CrAsO4 [I41md], start: r²SCAN | G0W0@r2SCAN | band gap by G0W0 from r2SCAN: 1.49 eV | least direct gap within one spin by G0W0 from r2SCAN: 2.03 eV | splitting of the conduction edge between the spins by G0W0 from r2SCAN: 0.00 eV | splitting of the valence edge between the spins by G0W0 from r2SCAN: 0.00 eV
Cu1 Li3 O2 [P4_2/mnm] | r²SCAN | density: 3.04 g/cm³ | energy above competing phases: 140 meV/atom | cohesive energy: 3.89 eV/atom